Calculated properties

- Al(CH3)2Br* → Al(CH3)Br* + CH3* step on Al-terminated D0₂₃ ZrAl3(110): RPBE//rev-vdW-DF2 (remark: this method puts whole depositions too far uphill) reaction energy (each species adsorbed separately) -0.21 eV
- gaseous Ru(vtms)(CO)3, name: tricarbonyl(vinyltrimethylsilane)ruthenium: ωB97X-D3(BJ) Hirshfeld charge on the Ru atom 0.29 e, Hirshfeld charge on the vinyltrimethylsilane ligand -0.15 e, least positive Hirshfeld charge on one carbonyl ligand -0.06 e, most positive Hirshfeld charge on one carbonyl ligand -0.02 e